DFT results

Ba$_{2}$Zn$_{7}$Al intermetallic in No. 115 was studied in BLYP, where its electronic DOS in a window of about ±0.2 eV centered on the Fermi energy equals 0.645 states/eV per atom.
Within BEEF-vdW, CoNi$_{3}$Sn$_{2}$ intermetallic in No. 164 (-3.6% biaxial strain in the (0001) plane) is found to have an electronic DOS in a window of about ±0.2 eV centered on the Fermi energy of 0.642 states/eV per atom.
Within r²SCAN, Rh$_{4}$NiSi$_{2}$ (rhodium nickel silicide) in No. 166 is found to have an electronic DOS in a window of about ±0.2 eV centered on the Fermi energy of 0.721 states/eV per atom, a Hill shear modulus of 96.12 GPa, an E$_{VRH}$ of 254.0 GPa, a second-order elastic constant C$_{11}$ of 362.0 GPa, a second-order elastic constant C$_{12}$ of 192.2 GPa and a second-order elastic constant C$_{13}$ of 164.9 GPa.
Y$_{4}$Rh$_{3}$Pt intermetallic in No. 123 was studied in PBEsol+SOC, where its electronic DOS in a window of about ±0.2 eV centered on the Fermi energy equals 0.509 states/eV per atom.